Calculated properties

[DFT-HSE06] magnesium orthogermanate (Fd-3m, no. 227), under biaxial strain of +2% in the (001) plane, other dimensions fixed: calculated smallest valence-to-conduction band gap at the same k-point = 4.910 eV [expt.: Mg2GeO4 (spinel, Fd-3m): optical gap = 5.1 eV (film, spectroscopic ellipsometry)]